* Sr2Co4GaSi3 (space group P4mm, tetragonal): r²SCAN CIE L* 70, CIE a* 1, b* -3, CIELAB chroma C* 3